Calculated properties

(101̄0) TlInS surface (P31m) | r2SCAN+rVV10 (remark: on (10−10), next to In) | dissociative adsorption barrier of gas-phase CO₂ with the functional used in this calculation: 1.528 eV | activation barrier Ea for CO₂(ads) dissociation with the exchange-correlation functional employed: 1.83 eV | transition state energy ETS of CO₂ cleavage (this trial's XC functional): 1.53 eV